First-principles data

Within SCAN+rVV10, an InN3ScY(010) slab (Pmmn) (9.4-Å-thick slab) is found to have a calculated smallest direct gap of 1.835 eV.

a CdSTe2Zn2(11-20) slab (P3m1) (8.5-Å-thick slab) was studied in r2SCAN, where its calculated band gap equals 2.1 eV.

an Al2MnTi(110) slab (P4/mmm) (5.9-Å-thick slab) was studied in r2SCAN, where its density of states within about 0.2 eV of the Fermi level equals 0.640 states/eV per atom, its spin polarisation near the Fermi level equals -16.96 % and its largest spin moment on one atom equals 3.919 μB.

The neutral Ga self-interstitial in Al4B3GaP8 (Cm) (supercell size: 32 atoms) was studied in HSE06, where its calculated gap between filled and empty levels equals 0.000 eV.

Within r2SCAN, Sr4Hf3TiO11 (Pm) is found to have a density of 6.896 g/cm³, a mean distance to the nearest neighbour of 2.130 Å, a lattice constant a of 5.741 Å, a lattice constant b of 5.728 Å, a lattice constant c of 8.127 Å and a β of the conventional cell of 90.57 °.

C substituting for O (site 3 of 3) in O5Ru2 (C2/c) (1 of 20 replaced) was studied in MACE-MPA-0 (machine-learned potential), where its substitution energy equals 3.1 eV.

Within HSE06, P substituting for Sb (site 4 of 5) in Al6AsSb5 (Cm) (1 of 30 replaced) is found to have a calculated widest gap near the Fermi level of 1.629 eV and a calculated gap between filled and empty levels of 1.629 eV.

Within r²SCAN+SOC, AlSi2Zr2 (Immm) is found to have a calculated band gap of 0.0 eV.